Computed values

rev-vdW-DF2//r2SCAN+rVV10 run on clean (110) facet of W, reaction Ru(tmm)(CO)3 → C7H5O3Ru* + H* (by C-H scission; Ru(tmm)(CO)3 = tricarbonyl(trimethylenemethane)ruthenium) at a full inhibitor layer of (dimethylamino)trimethylsilane (bound by SiMe3(NMe2) → SiC5H14N* + ½ H2; 2.0 per nm²), less one molecule per cell,, in-plane cell area 1.48 nm² (remark: not checked against measurements) finished: transition-state energy (relative to the separated reactants) = -4.21 eV, activation barrier (from the adsorbed state) = 0.46 eV, shift of the transition-state energy by the inhibitor (inhibited less uninhibited surface, each at its best site) = 0.79 eV, reaction energy (from the separated reactants to the adsorbed products) = -5.17 eV
HSE06-D3(BJ)//r2SCAN+rVV10 run on amorphous Si3N4 with surface densities of 4.3 NH2 and 4.3 NH per nm², reaction [C2H3O2]* + Mo(MeCp)(CO)2(NO) → [C2H3O2]Mo(MeCp)(CO)(NO)* + CO (Mo(MeCp)(CO)2(NO) = dicarbonyl(methylcyclopentadienyl)(nitrosyl)molybdenum) at a full inhibitor layer of acetic acid (bound by AcOH + NH2* → C2H3O2* + NH3; 4.3 per nm²), less one molecule per cell,, in-plane cell area 1.16 nm² (remark: not checked against measurements; its edge-sharing tetrahedra may be unusually reactive; one patch of a glass that a learned potential made; the slab has a lower form) finished: transition-state energy (relative to the separated reactants) = 0.90 eV, activation barrier (from the adsorbed state) = 1.80 eV, reaction energy (from the separated reactants to the adsorbed products) = 0.43 eV, reaction energy (from the separated reactants to the separated products) = 0.72 eV
r2SCAN+rVV10 run on amorphous SiO2 surface bearing 4.1 OH groups per nm², reaction O-H* + MoO2Cl2 → O-MoO2Cl* + HCl at a full inhibitor layer of butanoic acid (bound by nPrCOOH + OH* → C4H7O2* + H2O; 3.4 per nm²), less one molecule per cell,, in-plane cell area 1.45 nm² (remark: not checked against measurements; one patch of a glass that a learned potential made; the slab has a lower form) finished: transition-state energy (relative to the separated reactants) = -0.37 eV, activation barrier (from the adsorbed state) = 0.40 eV, reaction energy (from the separated reactants to the adsorbed products) = -0.51 eV, reaction energy (from the separated reactants to the separated products) = -0.24 eV
rev-vdW-DF2//r2SCAN+rVV10 run on bare Cu(111), reaction Ta(NMe2)5 → Ta(NMe2)4* + NMe2* (Ta(NMe2)5 = pentakis(dimethylamido)tantalum) at a full inhibitor layer of butanethiol (bound by BuSH → C4H9S* + ½ H2; 6.1 per nm²), less one molecule per cell,, 1.48 nm² cell (remark: not checked against measurements; a surface atom is drawn up, over an unknown barrier; an unconfirmed saddle) finished: transition-state energy (relative to the separated reactants) = 2.33 eV, activation barrier (from the adsorbed state) = 2.82 eV, shift of the transition-state energy by the inhibitor (inhibited less uninhibited surface, each at its best site) = 1.97 eV